Simulation summary

MgSc2MnO6 [R-3]; r2SCAN+rVV10 (remark: doubtful); electron effective mass 2.22 m0